DFT results

With r²SCAN, we obtain for Zn3Ge5Re4O6N10 (space group R3m, rhombohedral) a G of 113 GPa and an elastic modulus of 294 GPa. Calculations on Sc2Zr3Si3 (space group P63/mcm, hexagonal) with r²SCAN yield an average volume per atom of 19.1 Å³/atom. Calculations on a Pd3PtSb4(110) slab (space group P2/m, monoclinic) (sites: 2) with RPA, on RPBE's structures yield a hydrogen adsorption energy in the random phase approximation of -0.05 eV, a CO adsorption energy (RPA) of -0.31 eV and a RPA adsorption energy of H relative to that of CO of 0.25 eV. Calculations on Mg24Zn4CrV3O32 (space group C2/m, monoclinic) with r²SCAN+U yield an average volume per atom of 9.5 Å³/atom. Calculations on CuInSnSe4 (space group I-4, tetragonal) with r²SCAN+rVV10 yield a crystallographic density D_x of 5.57 g/cc, a decomposition energy ΔE_d (compound minus competing phases) of 15 meV/atom and an atomisation energy per atom of 3.47 eV atom⁻¹. Measurements on CuInSnSe4 (tetragonal) find a density of 5.58 g/cm³ (calculated from X-ray cell). Calculations on an ordered Sc3In0.5Ga0.5(11-22) slab (space group P-6m2, hexagonal) with r²SCAN yield a γ_surf of 1.39 J/m2. Calculations on Ti2WB6 (space group P6/mmm) with r²SCAN yield an average volume per atom of 8.5 Å³/atom. Calculations on caesium tellurate (space group Pnma, orthorhombic) with the study of doping limits (r²SCAN+rVV10, against HSE06's band edges) yield a p-type doping limit above the VBM of 2.46 eV and an n-type Fermi-level limit below E_C of 0.20 eV. Calculations on CoNi3Ga4 (space group Im-3m, cubic) with r²SCAN yield a crystallographic density D_x of 8.94 g/cc, a decomposition energy ΔE_d (compound minus competing phases) of 45 meV/atom, an atomisation energy per atom of 4.08 eV atom⁻¹ and a DOS at E_F of 0.38 per eV per atom. Calculations on a Cs2Ba2SrO4(110) slab (space group C2/m, monoclinic) with band alignment in G0W0 (on r²SCAN's bands) (remark: the crystal distorts in a learned potential) yield a G0W0 ionization potential of 3.12 eV and an EA (G0W0, most stable surface) of 0.32 eV. With r²SCAN, we obtain for a NbNiB(010) slab (space group Cmcm, orthorhombic) (spin-restricted) a work function φ of 4.96 eV. Calculations on CsSiTe2 (space group C2/m, monoclinic) with HSE yield a calculated E_g of 1.67 eV. With the study of doping limits (r²SCAN, against HSE06's band edges), we obtain for TbCuTeS (space group P21/c, monoclinic) an n-type Fermi-level limit below E_C of 0.43 eV. With r²SCAN, we obtain for Cu as a dilute alloying solute in AlB2-type titanium diboride (space group P6/mmm, hexagonal) a ΔH_sol(Cu) of 1.92 eV, a Cu solution enthalpy at saturation of 1.92 eV, a lattice volume change per dissolved copper atom of 0.4 Å3 and a heat of solution at saturation minus that from the element of 0.00 eV. With r²SCAN, we obtain for the (10-110) surface of Y2Zr3CN4 (space group R3m) a r2SCAN molecular adsorption energy of NH3 of -0.80 eV. Calculations on copper indium selenide (space group P2/m, monoclinic) with r²SCAN+rVV10 yield a crystallographic density D_x of 5.72 g/cc and an atomisation energy per atom of 3.53 eV atom⁻¹. Measurements on CuInSe2 (I-42d) find a cohesive energy of 3.239 eV per atom (heat of atomization). Measurements on CuInSe2 (chalcopyrite, I-42d) find a density of 5.77 g/cm³. With r²SCAN, we obtain for Co5Al4Si6 (space group R-3m) an average volume per atom of 13.3 Å³/atom. Calculations on a Mg6Zn7GaTe7Se7(10-14) slab (space group R3, rhombohedral) with r²SCAN (remark: may be polar) yield a γ_surf of 0.54 J/m2. Calculations on Cu2MoO4 (space group Pn-3m, cubic) with HSE yield a net magnetization of 0.00 μB/atom. Calculations on KFe4Si3O12 (space group P-1, triclinic) with r²SCAN+U yield a net magnetization of 0.00 μB/atom. With r²SCAN+U, we obtain for Mg13Ni4TcO18 (space group P4/nmm, tetragonal) an average volume per atom of 9.3 Å³/atom. Calculations on SrSmInSeS3 (space group Pnma, orthorhombic) with r²SCAN+rVV10 yield a crystallographic density D_x of 5.24 g/cc and a decomposition energy ΔE_d (compound minus competing phases) of -1 meV/atom. Calculations on GaAl3Te5 (space group R32, rhombohedral) with r²SCAN yield an ion-clamped dielectric constant (r²SCAN) of 8.65. Calculations on a NiAl6TiO12(10-11) slab (space group R-3, rhombohedral) with r²SCAN yield a γ_surf of 1.67 J/m2.